DFT results

Task: estimate the SevenNet-l3i5 (machine-learned potential) result for In2CuAgNi2 (P3m1) ((11-20)-plane biaxial strain: -3%).
Answer: E(ε) − E(0) 11.31 meV per atom and mean in-plane stress (negative in compression) -4.109 GPa

Task: estimate the r²SCAN result for Cu2MgSiO3Se (Cm).
Answer: atomic volume 14.4 Å3/atom

Task: estimate the BEEF-vdW result for SnMgS2 (P3m1).
Answer: θD from elastic constants 264.0 K

Q: What does r2SCAN+SOC give for Al3RhMg2 (R-3m)?
A: The density of electronic states g(E) within roughly 0.4 eV on either side of the Fermi level is 0.321 states/eV per atom.